Crystal & Space group & System & Functional & Remark & Highest-frequency Γ mode without LO–TO splitting [cm^-1] \\
\hline
CaSnAs2 & I-42d & - & PBEsol & without LO-TO splitting & 240 \\
Cs3KRb2Au3F3 & Cm & - & PBEsol & without LO-TO splitting & 197 \\
LaCuAl & P-62m & - & PBEsol & without LO-TO splitting & 289 \\
Sr₂SiN₂F₂ & P3̄m1 & - & PBEsol & without LO-TO splitting & 1270 \\
In2GeTe & I-42d & +1.6% biaxial strain in the (001) plane, other dimensions held & PET-MAD-S 1.6 (machine-learned potential) & without LO-TO splitting & 232 \\
CdAg₂SiS₄ & I4̄2m & - & PET-OMat-S (machine-learned potential) & without LO-TO splitting & 481 \\
Ti₆SiSn₂ & P6̄2m & - & PBEsol & without LO-TO splitting & 468 \\
Te₂O₃F₂ & P1̄ & - & PET-MAD-S 1.6+D3(BJ) (machine-learned potential) & without LO-TO splitting & 730 \\